DFT results

Compound; Symmetry; experiment; Functional; Remark; Formation enthalpy [eV/atom]
HfPbSiO5; C2/c; -; MS2; doubtful: it includes the strain energy of another functional's geometry; -2.8
Cu3Sb; Pm-3m; Cu3Sb (phase not stated): formation enthalpy = -2.5 kcal/mol (298 K); GGA-PBEsol; -; 0.1
IrSc3O6; R-3; -; GGA-PBEsol; -; -2.9
LiC2N3; Cmcm; -; rVV10; -; -0.2